Calculated properties

With DFT-r2SCAN, we obtain for monoclinic Na₃GaS₃ (P2₁/c) a ΔE_f of -1.23 eV atom⁻¹.

Calculations on monoclinic LaDy₃S₆ (P2₁/m) (at 600 K) with DFT-r2SCAN yield a phonon thermal conductivity (κ_ph) of 1.7 W/(m K), a κ_lat without phonon-isotope scattering of 1.7 W/(m K), a lattice thermal conductivity of a polycrystal with 100 nm grains of 1.4 W/(m K), a phonon thermal diffusivity D_ph of 1.0 mm²/s, a volumetric specific heat at constant volume of 1.69 MJ/(m³ K) and a heat-capacity-weighted relative anharmonic linewidth (% of phonon frequency) of 3.9.

Calculations on cubic AgInCr₄Se₈ (F4̄3m) with r2SCAN and HSE06 (remark: signs depend on the cell's orientation) yield a piezoelectric matrix element e14 (stress-charge form) of -0.02 C m⁻².

With DFT-r2SCAN, we obtain for Cu2ZrSe3 (C2/m) an average ħω_LO of 24 meV.